First-principles data

- Dy2Ru2BeSi3 in Amm2, No. 38: r2SCAN (remark: 4f moments left out) net moment 0.00 μB/atom
- Al4SbAs3 in I-42m, No. 121: r2SCAN+rVV10 net moment 0.00 μB/atom